Within r2SCAN meta-GGA, substitutional lithium on the copper site (Li_Cu) (next to 6 Co and 6 Cu) in Co₂AgCu₂ (space group R3m, #160) (1 of 14 replaced) is found to have an average DOS within approximately ±0.4 eV of the Fermi level of 0.543 states/eV per atom, a spin polarization near EF of -51.86 %, a total spin magnetic moment of the cell of 25.88 Bohr magnetons and a highest spin magnetic moment among all atomic sites of 1.986 Bohr magnetons.